Computed values

According to HISS+SOC, a sheet of Bi2OS2 (C2/m) (2L) has an electron affinity (EA) of 3.90 eV. According to HISS, a sheet of Ge2ZrF8 (C2/m) (2L) has an electron affinity (EA) of 1.71 eV. At the HSE06 hybrid DFT level, the (010) face of Ge4S2SeTe (P2_1/m) (7.8 Å thin film) shows an electron affinity (EA) of 3.93 eV. According to PBEsol+D3(BJ), a sheet of AlGeTe3 (P-31m) (2L) has an electron affinity (EA) of 3.97 eV.